Computed values

Q: What does ωB97M-V on a saddle from the learned potential OrbMol-v2 give for the gas-phase abstraction SiH3N(CH3)2 + Cl → SiH2N(CH3)2 + HCl (remark: not checked against measurements; DFT didn't confirm this saddle)?
A: The electronic energy of the doublet transition state relative to the separated reactants is -3.0 kJ mol⁻¹.

Task: estimate the B2GP-PLYP-D3(BJ)//ωB97X-D3(BJ) result for the gas-phase dissociative ionization e⁻ + TaCl3(OtBu) → TaCl3⁺ + OtBu + 2 e⁻ (remark: not checked against measurements).
Answer: thermochemical threshold at 0 K 12.39 eV

Task: estimate the ωB97M-V/C-PCM//B3LYP-D4 with no outer waters result for the ligand exchange reaction [Zn(H₂O)₆]²⁺ + C₃H₃NS → [Zn(C₃H₃NS)(H₂O)₅]²⁺ + H₂O in water (ligand, in any protonation state: thiazole) (remark: the same calculation in ωB97M-V/SMD missed its lab check).
Answer: log stability constant (log₁₀ K) at 25 °C 1.4

Task: estimate the r²SCAN+rVV10 result for wurtzite GaN with Li on 8.33% of the cation sites and Nb on 8.33% of the cation sites (stress-free, one quasi-random Ga40Li4Nb4N48 cell).
Answer: average Z*_Born(Ga) for directions perpendicular to c 2.70 e, average Born effective charge of Ga along the c axis 2.84 e, average Z*_Born(Li) for directions perpendicular to c 0.95 e, average Born effective charge of Li along the c axis 1.16 e, average Z*_Born(Nb) for directions perpendicular to c 4.22 e and average Born effective charge of Nb along the c axis 4.86 e

In the lab, Pd (Fm-3m) shows a = 3.89 Å (synthetic).
Task: estimate the r2SCAN meta-GGA result for Pd (space group Fm-3m) (remark: run without spin, though r2SCAN would give the crystal moments).
Answer: lattice parameter along the a axis 3.915 angstrom

Task: estimate the HSE06 on r²SCAN geometries result for an O atom (bonded to 1 Ga and 2 Zn; 3.92 Å from the defect) at an O vacancy holding one H (charge -1; as H on metal; the missing O was bonded to 2 In and 1 Zn; nearest metals In at 1.9 Å, Zn at 2.2 Å, In at 2.2 Å, Ga at 3.3 Å and Ga at 3.6 Å) in amorphous InGaZnO4 (remark: such values missed their lab check; a learned potential made the glass; it may ionize in a larger cell; metals trap two of the electrons, and in HSE06 such forms are almost never as stable as charge +1; includes a lasting rearrangement of the glass).
Answer: ¹⁷O quadrupolar coupling constant C_Q 4.89 MHz

Task: estimate the r²SCAN-D4//ωB97X-D3(BJ) result for the gas-phase dissociative electron attachment e⁻ + c-C4H8 → C4H7⁻ (SMILES [CH]1CCC1) + H (parent molecule: cyclobutane) (remark: not checked against measurements).
Answer: thermochemical threshold at 0 K 4.22 eV

Q: What does r²SCAN+rVV10 give for the reaction SiH3Cl(g) → SiH2Cl* + H* (dissociative adsorption) at two bonded surface atoms (bare Ge and bare Ge) on otherwise H-covered Ge(110) (1.36 nm² cell) (remark: this method missed its lab check on barriers)?
A: The activation barrier relative to the adsorbed state is 0.57 eV, the TS energy vs. separated reactants is 0.21 eV, the barrier for the reverse reaction is 1.90 eV and the maximum uphill energy along the reaction pathway, from any state to any later one is 0.57 eV.

Task: estimate the ωB97X-D3(BJ) result for gaseous BF3(OMe2)⁺ (doublet, in loosely held pieces, cation of: (dimethyl ether)trifluoroboron).
Answer: smallest B–F separation 1.307 angstrom and B–O interatomic distance 4.283 angstrom

Task: estimate the rev-vdW-DF2 result for chd adsorbed on N/Ti-terminated TiN(100) (chd: 1,3-cyclohexadiene) (remark: this method missed its lab check on binding energies).
Answer: harmonic Gibbs free energy of adsorption at 10 Pa and 200 °C 0.47 eV, harmonic Gibbs free energy of adsorption at 10 Pa and 300 °C 0.72 eV and harmonic Gibbs free energy of adsorption at 10 Pa and 400 °C 0.97 eV

Task: estimate the r²SCAN with spin–orbit coupling + Boltzmann transport with a constant relaxation time result for Li2PdAl (space group F-43m) (r2SCAN structure) (remark: the same calculation in r2SCAN missed its lab check on Hall coefficients for a constant mean free path; the mean Hall coefficient's sign depends on the scattering that is assumed).
Answer: ordinary low-field Hall coefficient RH at 295 K (negative for electrons) 0.478 ×10⁻¹⁰ m³/C

Task: estimate the PBEsol + Boltzmann transport with a constant mean free path result for rock-salt HfN (space group Fm-3m) (r2SCAN structure) (remark: not checked against measurements).
Answer: orbital MR (B ⊥ I, Bλ = 100 T nm, three-axis average) 0.55 %, orbital MR (B ⊥ I, Bλ = 1000 T nm, three-axis average) 8.7 %, longitudinal orbital magnetoresistance Δρ/ρ at Bℓ = 100 T nm, averaged over three axes 0.30 % and longitudinal orbital magnetoresistance Δρ/ρ at Bℓ = 1000 T nm, averaged over three axes 2.9 %

Task: estimate the ωB97M-V//ωB97X-D3(BJ) result for the gas-phase ion-pair formation e⁻ + GeMe2Cl → GeMe2⁺ + Cl⁻ + e⁻ (remark: not checked against measurements).
Answer: thermochemical threshold at 0 K 7.36 eV

Q: What does transition-state theory on optB88-vdW//r²SCAN+rVV10 give for the reaction [C4H10O3P]H* + Hf(NMe2)4 → [C4H10O3P]Hf(NMe2)3* + HNMe2 (Hf(NMe2)4 = tetrakis(dimethylamido)hafnium) at a full inhibitor layer of butylphosphonic acid (bound by BuPO3H2 → PC4H10O3* + ½ H2; 5.7 per nm²), less one molecule per cell, on bare Ru(0001) (1.57 nm² cell, gas at 10 Pa) (remark: not checked against measurements; a chelated product may be lower; a product has no bond to the surface, and might desorb; the reference layer relaxed to a lower form; the separated products may be too high; with estimated vibrations)?
A: The Arrhenius activation energy for desorption of the gaseous product at 250 °C is 1.00 eV and the decadic logarithm of the rate constant for release of the gaseous product from the surface in s⁻¹ at 250 °C is 8.4.

Task: estimate the DFT (PBEsol) result for the band of the O-H stretch of OH bonded to Si (one mode per cell) at the reacting site after the step O-H* + O-MoCl4* → (O)2MoCl3* + HCl (earlier: MoCl5 binds at O-H and loses Cl as HCl) on SiO₂ (amorphous, surface OH: 4.1 nm⁻²) (cell covering 1.5 square nanometres) (remark: not checked against measurements; one small patch, and a learned potential made the glass; the product may have lower forms).
Answer: absolute IR intensity A per cell (E-field perpendicular to the surface) 19 km/mol

Q: What does r2SCAN meta-GGA give for Al migration by the interstitial mechanism in zinc-blende GaP (space group F-43m) (path: the lowest for long-range travel, charge +1) (remark: not checked against measurements)?
A: The barrier height for migration is 1.32 eV.

Q: What does rev-vdW-DF2//r²SCAN+rVV10 give for the reaction N-H* + MoO2(acac)2 → N-MoO2(acac)* + Hacac (MoO2(acac)2 = bis(acetylacetonato)dioxomolybdenum) at a full inhibitor layer of acetylacetone (enol) (bound by Hacac + NH2* → C5H7O2* + NH3; 3.4 per nm²) on amorphous Si₃N₄ with 4.3×10¹⁴ cm⁻² NH₂ and 4.3×10¹⁴ cm⁻² NH (cell footprint 1.16 nm²) (remark: not checked against measurements; crowded by its periodic images; from a constrained structure, not a true saddle; its edge-sharing tetrahedra may be unusually reactive; one patch of a glass that a learned potential made; the slab has a lower form)?
A: The activation energy from the adsorbed state is 4.77 eV.

Task: estimate the ωB97X-D3(BJ) result for gaseous SnMe2Et⁻ (singlet, anion of: ethyldimethyltin).
Answer: distance between the central Sn atom and a coordinating C atom 2.231 angstrom, C-Sn-C bond angle (min.) 93 degrees and largest carbon–tin–carbon bond angle 94 degrees

Task: estimate the LAK on r²SCAN geometries result for a Zn atom (bonded to 4 O; 2.48 Å from the defect) at interstitial H (charge -1; as a hydroxyl; nearest metals Zn at 2.4 Å, Zn at 2.5 Å, In at 2.5 Å, Zn at 2.5 Å and In at 2.9 Å) in a-InGaZnO (In:Ga:Zn = 5:1:6) (remark: such values missed their lab check; a learned potential made the glass; metals trap two of the electrons, and in HSE06 such forms are almost never as stable as charge +1; includes a lasting rearrangement of the glass).
Answer: zinc-67 quadrupolar coupling C_Q -17.0 MHz

Q: What does TASK on r²SCAN geometries give for carbon-doped GaAs (F-43m) with a dopant concentration of 3.4×10²⁰ atoms/cm³ (1.56% of the gallium replaced) (regularly spaced neutral dopants, constrained to the pristine r2SCAN cell, no SO coupling) (remark: not checked against measurements; one dopant per cell can't show mixed charge states)?
A: The number of free charge carriers in the host bands per impurity atom is 0.00.

Q: What does r²SCAN+rVV10 give for AlN in the NaCl (B1) structure containing 45.8% scandium on the metal sites (unstressed, disorder represented by a single Al₂₆Sc₂₂N₄₈ quasirandom cell)?
A: The effective coordination number (ECN) of Al is 5.8, the mean bond distance of Al to its bonded neighbours is 2.088 angstrom, the effective coordination number (ECN) of Sc is 5.9, the mean bond distance of Sc to its bonded neighbours is 2.175 angstrom, the effective coordination number (ECN) of N is 5.8 and the mean bond distance of N to its bonded neighbours is 2.124 angstrom.

Task: estimate the a collision-limit estimate on r²SCAN-D4//PBE0-D3(BJ) result for the gas-phase reaction [Ag(OEt)]2 → 2 Ag(OEt) (remark: not checked against measurements).
Answer: upper bound on log10(k∞/s⁻¹) at 200 °C 0.6, upper bound on log10(k∞/s⁻¹) at 300 °C 3.9 and upper bound on log10(k∞/s⁻¹) at 400 °C 6.2

Q: What does r2SCAN meta-GGA give for the symmetric [1-10] tilt boundary Σ19 (116) with B solute in its core in body-centred cubic Mo (interstitial solute, 3.27×10¹⁴ atoms/cm²)?
A: The minimum B–Mo separation is 2.23 angstrom, the net Bader charge of the B solute atom is -1.17 e and the expansion normal to the boundary relative to the clean boundary is 0.07 angstrom.

Task: estimate the scalar-relativistic CCSD(T) result for an isolated pair of neutral Ni and W atoms (lowest electronic state found, relative to the separate atoms) (remark: not checked against measurements; lacks spin-orbit coupling, which matters here; less sure, as one determinant describes the pair poorly).
Answer: two-body interaction energy at 1 Å separation 134.1 eV, two-body interaction energy at 1.1 Å separation 79.42 eV, two-body interaction energy at 1.2 Å separation 46.85 eV, two-body interaction energy at 1.6 Å separation 4.293 eV and two-body interaction energy at 2 Å separation -1.403 eV